Ni$_5$Pt$_3$Pd$_6$Al$_2$ (C2, no. 5); EAM (force field); polycrystalline shear modulus in the Voigt-Reuss-Hill approximation: 54.17 GPa; polycrystalline Young's modulus (Hill): 148.0 GPa; highest Γ-point phonon frequency of the simulation cell: 312.0 cm-1; ΔH$_{mix}$ relative to Pt$_4$Pd$_3$Al (I4/mmm) and Ni$_4$Pd$_3$Al (I4/mmm): -21.37 meV atom⁻¹; Poisson's ratio from the Hill-averaged bulk and shear moduli: 0.366; polycrystalline longitudinal sound velocity: 4.645 km/s
MgCdCoAs$_2$O$_8$ (P1, no. 1); PBEsol+DMFT; maximum long-time d-shell magnetic moment in the paramagnetic phase: 2.887 μ_B; maximum instantaneous local moment of a d shell: 2.910 μ_B
Cd$_3$HgZn$_2$Te$_6$ (P3m1, no. 156), neutral point defect Cu$_{i}$, 36-atom cell, μ$_i$ = μ$_i$(pure element); DFT-HSE06 (remark: doubtful: it includes the strain energy of another functional's geometry); formation energy E$_f$: 2.12 eV
Ni$_2$CuAl$_5$ (R3m, no. 160), neutral point defect V$_{Ni}$ (12-fold site), 32-atom cell, μ$_i$ = μ$_i$(pure element); r2SCAN+rVV10; formation energy E$_f$: 1.31 eV
YMoN$_3$ (Ama2, no. 40); HSEsol; computed smallest direct gap: 2.310 eV
HfGa2-type TiAl$_2$ (001) surface, 6.0 Å thin film; WC; work function Φ: 4.30 eV
Hf3Zr3FeSn2 (P-62m); PET-OMat-S (machine-learned potential); volume: 21.1 Å^3/atom
TaCoNi$_2$ (100) surface (I$\bar{4}$m2, no. 119), 5.4 Å thin film; DFT-PBEsol; surface energy σ: 3.12 J/m²